First-principles data

Within r2SCAN, Cr$_{3}$V$_{4}$ (R-3m) is found to have an interband part of Im ε(ω) at a photon energy of 3 eV of 26 and an interband part of Im ε(ω) at a photon energy of 5 eV of 9.3. IrLa$_{2}$PdSi$_{4}$ (Amm2) was studied in r2SCAN, where its plasma energy equals 4.32 eV, its Fermi velocity v$_{F}$ (rms) equals 5.71 ×10⁵ m/s, its product of resistivity and mean free path equals 16.0 ×10⁻¹⁶ Ω m², its lowest free-carrier plasma energy equals 2.22 eV, its maximum plasma frequency equals 5.19 eV and its ρ × λ (best axis) equals 10.8 ×10⁻¹⁶ Ω m².